Crystal & Space group & Theory & Result \\
\hline
Bi3Mg7N2 & No. 65 & r2SCAN+rVV10 & mean Bader basin volume (Mg) 6.4 Å³; mean Bader basin volume (Bi) 48.8 Å³; mean Bader basin volume (N) 20.8 Å³ \\
MnLuCsS3 & No. 63 & r2SCAN+rVV10 & mean Bader basin volume (Cs) 36.3 Å³; mean Bader basin volume (Lu) 13.7 Å³; mean Bader basin volume (Mn) 12.8 Å³; mean Bader basin volume (S) 31.6 Å³ \\
Ru2MgSr3O9 & No. 164 & DFT (r2SCAN) & mean Bader basin volume (Sr) 15.8 Å³; mean Bader basin volume (Mg) 4.3 Å³; mean Bader basin volume (Ru) 9.4 Å³; mean Bader basin volume (O) 12.5 Å³ \\
MoNa5O5 & No. 12 & r2SCAN+U & mean Bader basin volume (Na) 8.7 Å³; mean Bader basin volume (Mo) 10.0 Å³; mean Bader basin volume (O) 16.9 Å³ \\
Au2Pd5 & No. 15 & DFT (r2SCAN) & mean Bader basin volume (Pd) 15.1 Å³; mean Bader basin volume (Au) 17.2 Å³ \\
BaScBi2 & C2/m & r2SCAN+rVV10 & mean Bader basin volume (Ba) 29.6 Å³; mean Bader basin volume (Sc) 14.4 Å³; mean Bader basin volume (Bi) 49.4 Å³ \\
Ca10P6O24Se & No. 147 & DFT (r2SCAN) & mean Bader basin volume (Ca) 12.2 Å³; mean Bader basin volume (P) 2.7 Å³; mean Bader basin volume (O) 14.9 Å³; mean Bader basin volume (Se) 37.3 Å³ \\
Au2VTi5 & No. 115 & DFT (r2SCAN) & mean Bader basin volume (Ti) 12.2 Å³; mean Bader basin volume (V) 14.6 Å³; mean Bader basin volume (Au) 26.8 Å³ \\
TaRb2SeCl5 & No. 107 & r2SCAN+rVV10 & mean Bader basin volume (Rb) 27.2 Å³; mean Bader basin volume (Ta) 11.6 Å³; mean Bader basin volume (Se) 34.8 Å³; mean Bader basin volume (Cl) 30.4 Å³ \\
SnTiInCl6 & No. 5 & r2SCAN+U+rVV10 & mean Bader basin volume (In) 31.7 Å³; mean Bader basin volume (Ti) 9.7 Å³; mean Bader basin volume (Sn) 24.6 Å³; mean Bader basin volume (Cl) 30.5 Å³ \\
Cu10SrBa & No. 47 & DFT (r2SCAN) & mean Bader basin volume (Ba) 23.5 Å³; mean Bader basin volume (Sr) 17.5 Å³; mean Bader basin volume (Cu) 15.3 Å³ \\
La6Ge2PTe3 & No. 12 & r2SCAN+rVV10 & mean Bader basin volume (La) 24.0 Å³; mean Bader basin volume (Ge) 37.3 Å³; mean Bader basin volume (P) 34.5 Å³; mean Bader basin volume (Te) 42.9 Å³ \\
InGdO3 & No. 185 & DFT (r2SCAN) & mean Bader basin volume (Gd) 14.5 Å³; mean Bader basin volume (In) 13.7 Å³; mean Bader basin volume (O) 14.6 Å³ \\
C15H9BrClF4IO3 & No. 2 & r2SCAN+rVV10 & mean Bader basin volume (F) 14.8 Å³ \\
InTl2Fr & No. 11 & DFT (r2SCAN) & mean Bader basin volume (Fr) 47.3 Å³; mean Bader basin volume (Tl) 37.1 Å³; mean Bader basin volume (In) 32.7 Å³ \\
K6Br5 & No. 12 & r2SCAN+rVV10 & mean Bader basin volume (K) 24.4 Å³; mean Bader basin volume (Br) 49.2 Å³ \\
In3ZnIr2Ca2 & No. 8 & DFT (r2SCAN) & mean Bader basin volume (Ca) 14.1 Å³; mean Bader basin volume (Ir) 27.4 Å³; mean Bader basin volume (Zn) 18.2 Å³; mean Bader basin volume (In) 23.7 Å³ \\
ZnIrRhMg & No. 216 & DFT (r2SCAN) & mean Bader basin volume (Mg) 4.8 Å³; mean Bader basin volume (Rh) 18.5 Å³; mean Bader basin volume (Ir) 22.0 Å³; mean Bader basin volume (Zn) 10.8 Å³ \\
Bi3La6As2Se & No. 12 & r2SCAN+rVV10 & mean Bader basin volume (La) 24.2 Å³; mean Bader basin volume (Bi) 44.9 Å³; mean Bader basin volume (As) 37.2 Å³; mean Bader basin volume (Se) 35.6 Å³ \\
FrLiCu2Cl4 & I222 & r2SCAN+rVV10 & mean Bader basin volume (Fr) 40.8 Å³; mean Bader basin volume (Li) 3.6 Å³; mean Bader basin volume (Cu) 18.6 Å³; mean Bader basin volume (Cl) 32.9 Å³ \\
Sc3PdLi3O8 & No. 166 & DFT (r2SCAN) & mean Bader basin volume (Li) 3.2 Å³; mean Bader basin volume (Pd) 10.9 Å³; mean Bader basin volume (Sc) 8.3 Å³; mean Bader basin volume (O) 14.3 Å³ \\
CuPt3Sc4 & No. 166 & DFT (r2SCAN) & mean Bader basin volume (Sc) 10.3 Å³; mean Bader basin volume (Pt) 26.6 Å³; mean Bader basin volume (Cu) 18.8 Å³ \\
Tl2K2Te2Se & No. 12 & r2SCAN+rVV10 & mean Bader basin volume (K) 23.5 Å³; mean Bader basin volume (Tl) 33.1 Å³; mean Bader basin volume (Te) 51.3 Å³; mean Bader basin volume (Se) 40.6 Å³ \\
AlAuSc2 & No. 38 & DFT (r2SCAN) & mean Bader basin volume (Sc) 12.4 Å³; mean Bader basin volume (Au) 32.5 Å³; mean Bader basin volume (Al) 23.1 Å³ \\